Calculated properties

Q: What does BEEF-vdW give for tetragonal FeGe2 (I4/mcm, #140) (shear strain of +3% between the [110] and [001] directions)?
A: The density of states within about 0.2 eV of the Fermi level is 0.460 states/eV per atom, the spin polarisation near the Fermi level is -18.13 % and the largest spin moment on one atom is 1.278 μB.
Experimentally, unstrained FeGe2 (I4/mcm) has an ordered moment of 1 μB (for Fe, 4.2 K, approximate).